Crystal & Symmetry & Theory & Remark & Result \\
\hline
Na6Mg3Ge4Se12 & P2 & HSE06 & - & computed bandgap energy 2.93 eV \\
Rb2MgP2S6 & Pnnm & r²SCAN+rVV10 & - & cell volume per atom 25.6 Å³ per atom \\
CaCoPt4AuSn(112) surface & P4/mmm & RPBE & on (112), O next to Au and Ca, H to Pt & RPBE dissociative adsorption energy of H2O (adjacent fragments) -0.12 eV \\
ordered Nd2Te0.5Se2.5 & I-4 & r2SCAN & - & cell volume per atom 27.8 Å³ per atom \\